Computed values

- brucite MgH2O2 (#164): GW (G₀W₀@LDA) computed band gap 7.61 eV